Simulation summary

We ran HISS+SOC on RhNaCs2Cl6 (Fm-3m, #225) and found that its calculated bandgap energy is 3.9 eV.
We ran r²SCANh on NaAgO2 (C2/c) and found that its calculated bandgap energy is 2.3 eV.
When ZrHfGe2O8 (Cm, #8) is calculated with hybrid DFT (HSE06), the calculated bandgap energy is 5.5 eV.
We ran sX-LDA on Al3InB2As6 (P3m1, #156) (in the InAl3B2P6 lattice) and found that its calculated bandgap energy is 0.0 eV.
When RuTi2Hf2 (R-3m, #166) is calculated with DFT (r2SCAN), the calculated bandgap energy is 0.0 eV.
When FeAgI4 (I-4, #82) is calculated with hybrid DFT (HSE06) (remark: not the ground state), the calculated bandgap energy is 1.8 eV.
We ran hybrid DFT (HSE06) on 1T-SiTe2 (P-3m1) (+2.4% biaxial strain in the (0001) plane) and found that its calculated bandgap energy is 0.0 eV.
We ran r²SCAN-L on Zn2STe (R3m, #160) and found that its calculated bandgap energy is 0.6 eV. Experimentally, ZnS0.5Te0.5 (alloy) has a band gap of 2.36 eV.
We ran HSEsol on FeMoV2 (Fm-3m, #225) and found that its calculated bandgap energy is 0.0 eV.
We ran DFT (r2SCAN) on RbLiSO4 (F-43m) and found that its calculated bandgap energy is 5.7 eV.
When RuTa2 (P-3m1, #164) is calculated with TPSS, the calculated bandgap energy is 0.0 eV.
When Ta2CdO6 (Imm2, #44) (in the ZnTa2O6 lattice) is calculated with DD-RSH-CAM, the calculated bandgap energy is 5.4 eV.
We ran DFT (r2SCAN) on Pb3Sn2Si3 (R3m, #160) and found that its calculated bandgap energy is 0.0 eV.
When Lu3YSb2Se2 (Cm, #8) is calculated with r²SCAN+SOC, the calculated bandgap energy is 0.0 eV.
We ran vdW-DF-C09 on NiCoGeSi3 (R3m, #160) (uniaxial [0001] strain of +0.8%) and found that its calculated bandgap energy is 0.0 eV.
When SnGaCo2Fe8 (I4/mmm, #139) is calculated with HSEsol, the calculated bandgap energy is 0.0 eV.